## rhombohedral InGaAs2 (R3), neutral As self-interstitial, 32-atom supercell, referenced to the pure elements
PBEsol+D3(BJ) results
remark: doubtful: it includes the strain energy of another functional's geometry
formation enthalpy: 1.80 eV

## monoclinic CsHF (C2/m), neutral Cs vacancy defect, 24-atom supercell, referenced to the pure elements
HSE06 hybrid DFT results
remark: doubtful: it includes the strain energy of another functional's geometry
formation enthalpy: 4.47 eV

## tetragonal LaAgCuGe2 (I-4m2), neutral Ag on the Cu site, 25-atom supercell, referenced to the pure elements
r2SCAN meta-GGA results
formation enthalpy: 0.07 eV

## tetragonal LaPdAgSn2 (P4/nmm), neutral Sn vacancy defect (4-fold site), 30-atom supercell, referenced to the pure elements
r2SCAN+SOC results
remark: doubtful: it includes the strain energy of another functional's geometry
formation enthalpy: 1.80 eV

## Ga2Al2As3Sb (Cm), neutral Sb vacancy (site 1 of 2), 48-atom cell, from the pure elements
DFT-LDA results
remark: doubtful: it includes the strain energy of another functional's geometry
formation enthalpy: 2.49 eV

## hexagonal SnGe2C (P-6m2), neutral C vacancy defect, 32-atom supercell, referenced to the pure elements
DFT-LDA results
remark: doubtful: it includes the strain energy of another functional's geometry
formation enthalpy: -0.90 eV

## monoclinic SnSi10C (Pm), neutral C vacancy defect, 48-atom supercell, referenced to the pure elements
DFT (PBEsol) results
formation enthalpy: -1.35 eV

## trigonal Hg2ZnSeTe2 (P3m1), neutral Hg vacancy defect (next to 1 Se and 3 Te), 24-atom supercell, referenced to the pure elements
DFT-LDA results
remark: doubtful
formation enthalpy: 0.97 eV

## monoclinic Mg2Cd5Se2Te5 (Cm), neutral Se vacancy defect (next to 1 Cd and 3 Mg), 42-atom supercell, referenced to the pure elements
LAK results
remark: doubtful: it includes the strain energy of another functional's geometry
formation enthalpy: 3.66 eV

## orthorhombic TiTaSi4 (F222), neutral Ti on the Si site (10-fold site), 36-atom supercell, referenced to the pure elements
PET-OMat-S (machine-learned potential) results
formation enthalpy: 0.69 eV

## cubic Sc2PdAg (Fm-3m), neutral Pd vacancy defect, 32-atom supercell, referenced to the pure elements
PET-MAD-S 1.6 (machine-learned potential) results
formation enthalpy: 2.58 eV

## tetragonal Sr2CrTaO6 (I4/m), neutral Sr vacancy defect, 30-atom supercell, referenced to the pure elements
r2SCAN meta-GGA results
remark: not the ground state; doubtful: the run may have ended in a false, metastable or unconverged electronic or spin state
formation enthalpy: 7.54 eV